{"formula": "WNi₆Ga", "sg": "P4/mmm, tetragonal", "case": "Al incorporated on the Ga sublattice, 1-in-4 replacement", "xc": "r²SCAN+SOC", "substitution energy [eV]": -0.52}
{"formula": "Sc4BiAs2", "sg": "P21/m", "case": "Pb substituting for Bi, 1 in 4", "xc": "r²SCAN+SOC", "remark": "doubtful: it includes the strain energy of another functional's geometry", "substitution energy [eV]": 0.38}
{"formula": "BaSrMn2O5", "sg": "P4/mmm", "case": "Ti substituting for Mn, 1 in 8", "xc": "hybrid DFT (HSE06)", "remark": "not the ground state; doubtful: it includes the strain energy of another functional's geometry", "substitution energy [eV]": -4.96}
{"formula": "Ta₄Al₂CN", "sg": "P3̄m1, trigonal", "case": "S incorporated on the N sublattice, 1-in-4 replacement", "xc": "WC", "remark": "doubtful: it includes the strain energy of another functional's geometry", "substitution energy [eV]": 3.17}
{"formula": "Y₂CoNi₃As₄", "sg": "C222, orthorhombic", "case": "Cu incorporated on the Ni sublattice (5-fold site), 1-in-9 replacement", "xc": "DFT-PBEsol", "remark": "doubtful: it relaxed to a cell whose proportions differ from the given one's by over 8%", "substitution energy [eV]": 0.92}
{"formula": "PdNiGe", "sg": "P4/nmm", "case": "Sb substituting for Pd, 1 in 8", "xc": "DFT-PBEsol", "substitution energy [eV]": 3.07}
{"formula": "Na₂PSe₃", "sg": "Cmce, orthorhombic", "case": "S incorporated on the P sublattice, 1-in-4 replacement", "xc": "SevenNet-0 (machine-learned potential)", "substitution energy [eV]": 1.35}
{"formula": "Cs2PoI6", "sg": "Fm-3m", "case": "Hf substituting for Po, 1 in 4", "xc": "hybrid DFT (HSE06)", "remark": "doubtful: it includes the strain energy of another functional's geometry", "substitution energy [eV]": -4.04}